First-principles data

We ran GGA-PBEsol on ScInAl2N4 (C2/m) (-0.8% biaxial strain in the (100) plane) and found that its strain energy is 2.291 meV per atom and its mean in-plane stress σ_∥ (positive = tensile) is -4.378 GPa.
We ran r²SCAN on cubic YGaF6 (Fm-3m) (-2% equibiaxial strain in (001)) and found that its strain energy is 11.76 meV per atom and its mean in-plane stress σ_∥ (positive = tensile) is -5.950 GPa.
We ran r²SCAN on rhombohedral AlBAs2 (R3m) (uniaxial [1-100] strain of -3%, laterally clamped) and found that its strain energy is 9.499 meV per atom and its uniaxial stress σ (positive in tension) is -5.663 GPa.
We ran PET-OMAD-S (machine-learned potential) on orthorhombic nickel germanide (Pnma) (uniaxial [001] strain of +2%, laterally clamped) and found that its strain energy is 2.809 meV per atom and its uniaxial stress σ (positive in tension) is 3.308 GPa.
We ran optB88-vdW on monoclinic hafnium trisulfide (HfS3) (P2_1/m) (under uniaxial strain of -4.5% in the [010] direction) and found that its strain energy is 21.82 meV per atom and its uniaxial stress σ (positive in tension) is -7.750 GPa.
When ZnTe (P6422) (+6.75% shear strain between [0001] and [1-100]) is calculated with GGA-PBEsol, the strain energy is 11.17 meV per atom and the tangential stress is 2.096 GPa.
When Cu2ZnZrSe4 (I-42m) (+4.5% shear strain between [001] and [100]) is calculated with r²SCAN, the strain energy is 2.554 meV per atom and the tangential stress is 0.800 GPa.
When tetragonal Al4PAs2Sb (I-42m) (under uniaxial strain of +3% in the [100] direction) is calculated with r²SCAN, the strain energy is 5.365 meV per atom and the uniaxial stress σ (positive in tension) is 2.491 GPa.
When Te (P3121) (+1% uniaxial strain along [0001]) is calculated with GGA-PBEsol (remark: doubtful: it relaxed to a cell whose proportions differ from the given one's by over 8%), the strain energy is 0.548 meV per atom and the uniaxial stress σ (positive in tension) is 0.562 GPa.
We ran GGA-PBEsol on monoclinic CsRbBi2S4 (C2) (sheared by +3.6% between the [100] and [010] axes) and found that its strain energy is 0.915 meV per atom and its tangential stress is 0.234 GPa.
When monoclinic Cu2Au2Ag (C2/c) ((001) biaxial strain, ε_∥ = +1.5%, ε_⊥ = 0) is calculated with PET-OMat-S (machine-learned potential), the strain energy is 5.480 meV per atom and the mean in-plane stress σ_∥ (positive = tensile) is 3.623 GPa.
When Tl2HgSiSe4 (I-42m) (+2.4% shear strain between [110] and [001]) is calculated with AM05, the strain energy is 0.328 meV per atom and the tangential stress is 0.165 GPa.
We ran r²SCAN on reidite (zirconium silicate) (I4_1/a) (+2.4% equibiaxial strain in (001)) and found that its strain energy is 16.78 meV per atom and its mean in-plane stress σ_∥ (positive = tensile) is 10.98 GPa.
When rhombohedral PbSnSSe (R3m) (+2.4% equibiaxial strain in (0001)) is calculated with HSE, the strain energy is 6.657 meV per atom and the mean in-plane stress σ_∥ (positive = tensile) is 1.808 GPa.
We ran PET-OMAD-S (machine-learned potential) on BaSr2CaSe4 (Cmmm) (-1.5% biaxial strain in the (010) plane) and found that its strain energy is 5.026 meV per atom and its mean in-plane stress σ_∥ (positive = tensile) is -1.868 GPa.
We ran GGA-PBEsol on tetragonal Ag4Cl3Br (I-42m) (uniaxial [001] strain of +1.5%, laterally clamped) and found that its strain energy is 0.732 meV per atom and its uniaxial stress σ (positive in tension) is 0.592 GPa.